First-principles data

1. Er6NiI10 in P-1: r2SCAN+rVV10 electrons per atom (filled shells, Er 5d) 2.0, electrons per atom (filled shells, Ni 3d) 8.6, band centre from the valence band top (filled shells, Ni 3d) -2.37 eV, electrons per atom (filled shells, I 5p) 5.3, band centre from the valence band top (filled shells, I 5p) -3.95 eV